* Au-Cu-Pd-Sn compound AuCuPdSn [Ama2, #40]: PET-OMAD-S (machine-learned potential) E_f -0.22 eV atom⁻¹
* Cu2GeAs2 [I-42d, #122]: OFR2 (remark: doubtful: it includes the strain energy of another functional's geometry) E_f 0.12 eV atom⁻¹
* Fe-Sn compound FeSn [P6/mmm, #191]: DFT-PBEsol (remark: doubtful) magnetocrystalline anisotropy energy (MAE, easy axis positive) -0.008 meV atom⁻¹, MAE per unit volume (positive for easy-axis anisotropy) -0.075 MJ/m³
* Be-Fe-Pb compound Be4FePb [F-43m, #216]: AM05 softest optical mode frequency at q = 0 (negative if unstable) 153.8 cm⁻¹
* V-Mn compound V5Mn3 [P4/mmm, #123]: DFT-PBEsol 589 nm reflectivity 65.08 %, real part of the complex refractive index at 589 nm 4.548, extinction coefficient k at 589 nm 4.616, real part of the complex refractive index at 193 nm 0.617, extinction coefficient k at 193 nm 2.464
* thallium silver antimonide (Tl2AgSb) [Amm2, #38]: MS-PBEl (remark: doubtful: it includes the strain energy of another functional's geometry) E_f 0.07 eV atom⁻¹
* Ta-W-Mo compound Ta2WMo6 [C2/m, #12], +1% [001] uniaxial strain: DFT-r2SCAN electronic density of states near the Fermi level (within about 0.2 eV) 0.460 states/eV per atom, E(ε) − E(0) 1.480 meV atom⁻¹, longitudinal stress in uniaxial tension (+) or compression (−) 3.048 GPa
* Co-Ta-Al compound Co2TaAl [P4/mmm, #123]: PET-OMat-S (machine-learned potential) E_f -0.39 eV atom⁻¹
* Sr-Pd-Sn compound SrPdSn2 [Cmcm, #63]: PET-OMat-S (machine-learned potential) V/N 27.1 Å³/atom
* potassium scandium niobium oxide (KSc2NbO6) [R3, #146]: WC E_f -3.11 eV atom⁻¹
* Mn-Pd-Li compound MnPd2Li [Fm-3m, #225]: PBEsol+SOC electronic density of states near the Fermi level (within about 0.2 eV) 0.298 states/eV per atom, highest spin moment of any atom 3.804 Bohr magnetons, largest single-atom μ_orb (magnitude) 0.017 Bohr magnetons
* palmierite-type Ba3Nb2O8 [R-3m, #166]: DFT (LDA) (remark: doubtful) directionally averaged hole effective mass (harmonic mean) 2.314 m₀